Simulation summary

DFT (PBEsol) run on D1a WNi4 finished: lattice constant a = 5.667 Å, lattice constant c = 3.510 Å, density = 12.33 g/cm³, mean distance to the nearest neighbour = 2.503 Å, shortest distance between two atoms = 2.501 Å [experiment: a = 5.73 Å (tI10)]
DFT (PBE) run on MnFeNi2 (space group P4/mmm), (1 1 0) surface, slab thickness = 3.7 Å finished: magnetic moment = 2.08 μB/atom
DFT (PBE) run on K2Sn2AsSb (space group P3m1), (11-20) surface, slab thickness = 6.5 Å finished: ionization potential = 3.34 eV
DFT (PBEsol) run on HfTi2 (space group P-6m2) finished: formation energy = 0.07 eV/atom
PBE+U run on rutile VO2, (1 0 0) surface, slab thickness = 4.6 Å (remark: doubtful: it includes the strain energy of another functional's geometry) finished: surface energy = 0.95 J/m2
PBEsol+D3(BJ) run on zinc-blende AlSb, (1 1 0) surface, slab thickness = 17.6 Å (remark: doubtful: it includes the strain energy of another functional's geometry) finished: surface energy = 0.84 J/m2
r2SCAN+SOC run on cooperite (PtS), Cl_S center, (001)-oriented, in-plane biaxial strain of -0.75%, 1 of 16 sites doped (remark: doubtful: it includes the strain energy of another functional's geometry) finished: substitution energy = 1.86 eV
rev-vdW-DF2 run on rock-salt TiN (space group Fm-3m), (110) surface, 4.5 Å film (remark: doubtful: it includes the strain energy of another functional's geometry) finished: surface energy = 3.19 J/m2
DFT (PBE) run on CsRb4Ca2As3 (space group I4/mmm), (1 0 0) surface, slab thickness = 10.9 Å finished: mean distance to the nearest neighbour = 3.323 Å, distance between the film's outermost nuclei = 11.94 Å, shortest distance between two atoms = 2.866 Å
DFT (PBEsol) run on hcp Au (space group P63/mmc), (0001) surface, slab thickness = 21.9 Å finished: density of states within about 0.2 eV of the Fermi level = 0.312 states/eV per atom
DFT (PBEsol) run on GaAlSb2 (space group R3m), (11-20) surface, slab thickness = 13.2 Å finished: theoretical smallest direct gap = 0.719 eV
DFT (PBE) run on CrB-type NbB (space group Cmcm) finished: density of states within about 0.2 eV of the Fermi level = 0.234 states/eV per atom, mean Fermi velocity = 6.009 10⁵ m/s
hybrid DFT (HSE06) run on 1T-SnSe2, free-standing 2D crystal, 2 layers thick finished: theoretical smallest direct gap = 1.579 eV [experiment: bulk SnSe2 (CdI2 type, P-3m1): smallest direct gap = 1.97 eV (single crystal, 77 K, allowed direct transitions, optical absorption edge)]
DFT (r2SCAN) run on InAlN2 (space group Cm), (010) surface, 6.6 Å film finished: mean distance to the nearest neighbour = 1.900 Å, distance between the film's outermost nuclei = 5.326 Å, shortest distance between two atoms = 1.795 Å
rev-vdW-DF2 run on Ta2Nb2BC (space group P-3m1), (10-10) surface, 8.1 Å film (remark: doubtful: it includes the strain energy of another functional's geometry) finished: surface energy = 3.45 J/m2
MACE-MPA-0 (machine-learned potential) run on Hf2RuNi (space group P4/mmm) finished: lowest optical phonon at the zone centre (negative if imaginary) = 68.21 cm⁻¹